HSE06 run on O-deficient site (V_O) with 2 H added, close to the a-Al2O3/a-SiO2 interface, distance from interface 1 into the amorphous Al2O3: 5.2 Å (remark: one site in one model; a nearby site is lower; a lower state of another sort isn't counted; includes a wider rearrangement of the stack; a lower structure may be missing; not checked against measurements) finished: H binding energy, positive when bound, referenced to 2 separate H_i 2.1 Å into a-Al2O3, E_F at mid-gap of a-Al2O3 = 2.05 eV